Calculated properties

r2SCAN+rVV10 run on cluster of 6 Cu atoms on the bare AlN(10-10) surface, lowest in energy among the heaped or upright isomers finished: shortest Cu-Cu internuclear distance in the cluster = 2.31 Å, shortest distance to a surface N atom = 1.92 Å, Bader net charge on the supported cluster (positive = electron-deficient) = -0.30 e, net spin magnetization of the cluster by Hirshfeld partitioning = 0.0 μB, E_adh, frozen free-cluster reference (positive = bound) = 8.75 eV
HSE06-D3(BJ)//r2SCAN+rVV10 run on α-cristobalite SiO₂(101) surface with 4.9 single silanol groups/nm², reaction O-H* + SiH2(NHtBu)2 → O-SiH(NHtBu)2* + H2 (first ligand exchange), simulation cell of area 1.63 nm² (remark: not checked against measurements) finished: reactant adsorption energy (negative if bound) = -1.24 eV, overall reaction energy ΔE (isolated reactants → isolated products) = -2.07 eV, energy change on going from infinitely separated reactants to surface-bound products, before any desorb = -2.14 eV, ΔE_des (gaseous product) = 0.07 eV
DFT-HSE06 run on rhombohedral molybdenum disulfide, H at the S position, Wyckoff 3a site, 3-fold coordinated by Mo, mean neighbour distance 2.40 Å (remark: a charge may not be stable; this method missed its lab check) finished: highest stable charge state = 1 e
DFT-PBEsol run on single copper adatom on Ta(110) whose surface layer is a quarter Zr (remark: the same calculation in r2SCAN+rVV10 missed its lab check on metal adatoms; the added element's arrangement is assumed) finished: adatom adsorption energy E_ads (gas-phase atom as zero, negative if bound) = -4.097 eV
scalar-relativistic r2SCAN run on isolated system of one neutral niobium atom and one neutral barium atom, energetically lowest electronic state obtained finished: energy of the highest occupied orbital at an internuclear distance of 2.4 Å = -2.97 eV, energy of the highest occupied orbital at an internuclear distance of 2.6 Å = -2.96 eV
DFT-r2SCAN run on 4H-SiC in P63mc, Ge on Si's site, 4H polytype, hexagonal (h) Si site, neutral finished: separation between the germanium atom and each of its 4 nearest carbon atoms = 1.96 Å, harmonic germanium–carbon stretch constant for the 4 closest carbon atoms = 10.7 eV/Å²
ωB97M-V//ωB97X-D3(BJ) run on the gas-phase dissociation HfCl(OH)2⁻ → HfCl(OH) + OH⁻ (remark: not checked against measurements; the spin-orbit correction may lower a closed shell slightly too much) finished: dissociation energy (T = 0 K) = 4.48 eV
r2SCAN + T-matrix and Boltzmann transport run on zinc-blende GaP in F-43m, interstitial H, charge -1, no free-carrier scattering, 1e20 defects/cm³ (remark: this method missed its lab check on dopants that give free carriers; the defect's scattering is probably a little low; may not be converged in the phonon mesh) finished: thermal conductivity (lattice part, 200 K) = 55.4 W/m·K, thermal conductivity (lattice part, 400 K) = 29.8 W/m·K, thermal conductivity (lattice part, 600 K) = 21.0 W/m·K
r2SCAN-D4/SMD//B3LYP-D4 with 12 explicit outer waters run on aqueous half-reaction [Cu(C3H2O4)2(H2O)]²⁻ + e⁻ ⇌ [Cu(C3H2O4)2(H2O)]³⁻, ligand, in any protonation state: malonate (remark: the method's mean absolute error on like measurements is 0.30 V) finished: standard redox potential (vs. SHE) = -0.56 V
LC-ωPBE-D3(BJ)/SMD//B3LYP-D4 run on reaction of the SiGe oxide model cluster Ge(OH)₃-OSi(OH)₃ with HF and H₃O⁺ in water that breaks the Ge–O bond, associative route in 1 M pre-associated etchant with 3 extra explicit solvent waters (remark: this method missed its lab check) finished: ΔG‡ at 25 °C (maximum rise in G from the reactants or any prior minimum) = 37.0 kJ/mol, log10 k (Eyring, per bond, k in s⁻¹, 25 °C, 1 M preassociated etchant) = 6.3
a collision-limit estimate on r2SCAN-D4//PBE0-D3(BJ) run on gas-phase reaction [BH2(NH2)]2 → 2 BH2(NH2) (remark: not checked against measurements; at the collision or kT/h limit) finished: log10 of an upper bound on the high-pressure rate constant in s⁻¹ at 400 °C = 13.1
LAK ΔSCF on r2SCAN geometries run on amorphous InGaZnO_x (In/Ga/Zn molar ratio 1/1/4), O atom (neighbours Ga at 1.89 Å (which has 4 O), Zn at 1.91 Å (4 O), In at 2.13 Å (5 O); 2.3 Å from the defect) at an O vacancy (charge +2; the missing O was bonded to 1 In, 1 Ga and 1 Zn; nearest metals In at 2.3 Å, Zn at 2.5 Å, Ga at 2.7 Å, In at 3.4 Å and In at 3.5 Å) (remark: not checked against measurements; a learned potential made the glass; without the cell's charged background, about 0.2 eV higher per unit of positive charge) finished: EB(O 1s) − ⟨EB(O 1s, defect-free film)⟩ = 0.16 eV
r2SCAN+rVV10 run on free-standing (101) slab of polar orthorhombic (Pca21) HfO₂ with 8 cation layers, polar along c, 1 N_O (positive face) and 1 F_O (negative face) per 36 Å² surface cell (remark: not checked against measurements) finished: bulk-referenced out-of-plane strain between cation planes 7 and 8 (labeled from the face with positive bound polarization charge) = -9.5 %
DFT-r2SCAN run on O_i defect in amorphous In-Ga oxide, cation ratio In:Ga = 1:2, peroxide site, bond lengths at q = 0: O(1)–Ga 1.95 Å, O(1)–In 2.25 Å, O(2)–Ga 1.97 Å, O(2)–In 2.30 Å (remark: a learned potential made the glass; not checked against measurements, and a related check on crystals missed; a single hole may be bound too weakly; one site in one model; includes a lasting rearrangement of the glass; a lower form of another sort isn't counted) finished: transition level ε(0/-) measured down from the CBM = 0.81 eV, transition level ε(-/2-) measured down from the CBM = 1.38 eV, transition level ε(0/-) measured from the VBM = 0.90 eV, transition level ε(-/2-) measured from the VBM = 0.34 eV
one-shot HSE06 on r2SCAN+rVV10 orbitals and geometries run on free-standing wurtzite (P6_3mc) GaN(0001) slab with 4 cation layers, 2×2 supercell, 3 OH⁻ adsorbed on the positive surface and as many H⁺ on the negative surface per 35 Å² cell (remark: not checked against measurements; sensitive to the arrangement of H; the k-mesh can miss a band edge) finished: electron affinity from the bulk CBM at the positive polar surface = 2.41 eV, EA (bulk band edge, negative polar face) = 1.72 eV
LAK on r2SCAN geometries run on amorphous InGaZnO_x (In/Ga/Zn molar ratio 3/1/2), In atom (bonded to 5 O; 3.99 Å from the defect) at an O vacancy holding one H (charge +1; as H on metal; the missing O was bonded to 1 In, 1 Ga and 2 Zn; nearest metals Zn at 2.0 Å, Zn at 2.0 Å, In at 2.5 Å, Ga at 2.9 Å and Ga at 3.2 Å) (remark: such values missed their lab check, which had only other elements; a learned potential made the glass) finished: quadrupole coupling constant C_Q of ¹¹⁵In = 179 MHz